ordered Rb<sub>0.5</sub>K<sub>1.5</sub>NaAs (No. 156), neutral vacancy on the rubidium sublattice, 32-atom supercell, elemental reference states | r2SCAN+D4 | defect formation energy 1.15 eV
BeHgS<sub>2</sub> (No. 33), (100) surface, slab thickness = 6.4 Å | MACE-MPA-0 (machine-learned potential) | surface energy 0.26 J/m²